DFT results

AgNiSn8 [C222] by HISS → theoretical band gap 0.00 eV
HfCoGe2 [P4/nmm] by DFT-PBEsol → formation energy -0.57 eV per atom
Al5N3P2 [R3m] by PET-MAD-S 1.6 (machine-learned potential) → elastic constant C44 57.75 GPa, Poisson's ratio (Hill average) 0.289, Vickers hardness (empirical estimate) 10.05 GPa, longitudinal speed of sound in a polycrystal 8.833 km/s, transverse speed of sound in a polycrystal 4.815 km/s, elastic Debye temperature 666.2 K
GaIr [P63/mmc] by DFT-PBEsol (remark: without LO-TO splitting) → highest zone-center phonon 333 cm⁻¹
Hf2N2Te [P63/mmc] by hybrid DFT (HSE06) (remark: doubtful: it includes the strain energy of another functional's geometry) → formation energy -1.55 eV per atom
Cu3O4Zn [Pm-3m] by rVV10 → density of states within about 0.4 eV of the Fermi level 0.584 states/eV per atom, shear modulus (Hill average) 40.14 GPa, Young's modulus (Hill average) 111.8 GPa, highest zone-centre vibration of the computed cell 425.0 cm⁻¹, Poisson's ratio (Hill average) 0.392, longitudinal speed of sound in a polycrystal 5.800 km/s
stannite Cu2SiTe4Zn, +1.5% strain applied along the [110] axis by DFT-PBEsol → lowest optical phonon at the zone centre (negative if imaginary) 52.78 cm⁻¹
Al3PSb2 [P3m1] by DFT (r2SCAN) → volume 26.3 Å³ per atom
Ru2VZn [P4/mmm] by PET-OMAD-S (machine-learned potential) → formation energy -0.23 eV per atom
SrCaNCl [R3m] by DFT-PBEsol → lattice constant a 3.726 Å, lattice constant c 20.30 Å, density 3.617 g/cm³, mean distance to the nearest neighbour 2.603 Å, mean distance from Ca to its 3 nearest neighbours 2.462 Å
PbSe [I4/mmm] by r2SCAN+rVV10 → density 8.207 g/cm³, mean distance to the nearest neighbour 3.067 Å, lattice constant a 4.338 Å, lattice constant c 6.154 Å, mean distance from the Pb site to its 3 nearest neighbours 3.067 Å; vs experiment: PbSe (clausthalite, cubic, Fm-3m): density 8.1 g/cm³ (single crystal)
Pb4Se5Sn [C2/m] by hybrid DFT (HSE06) → density 7.697 g/cm³, mean distance to the nearest neighbour 3.052 Å, lattice constant a 14.40 Å, lattice constant b 4.342 Å, lattice constant c 10.64 Å, β of the conventional cell 119.5 °